First-principles data

[the study of adsorption in HSE06 (starting from r²SCAN's structures)] alpha-Mg2O7V2 [P2_1/c], (010) surface plane: H2O adsorption energy (HSE06) = -0.86 eV, NH3 adsorption energy (HSE06) = -0.93 eV, adsorption energy of H2O relative to that of NH3 at the HSE06 level = 0.06 eV